formula & symmetry & method & interband contribution to ε2 at 3 eV & interband contribution to ε2 at 5 eV \\
\hline
CaPdAl & Pbcm & DFT (r2SCAN) & 6.4 & 5.2 \\
tetragonal Ti2CrRu & P4/mmm, #123 & DFT (r2SCAN) & 27 & 13 \\